Computed values

formula & space group & method & remark & CBM effective mass [m_e] \\
\hline
InGa$_2$Sb$_3$ & I-4m2 & r²SCAN & doubtful: the gap is so narrow that the bands may be inverted & 0.02 \\